{"compound": "the transition state of the gas-phase protolysis W(CH3)5(OH) + H2O → W(CH3)4(OH)2 + CH4", "system": "singlet path", "method": "ωB97X-D3(BJ)", "breaking tungsten–carbon bond distance [Å]": 2.46, "MBO of the breaking W–C bond": 0.58, "breaking hydrogen–oxygen bond distance [Å]": 1.23, "MBO of the breaking H–O bond": 0.47, "length of the forming W–O bond [Å]": 2.22, "forming-bond W-O Mayer BO": 0.51}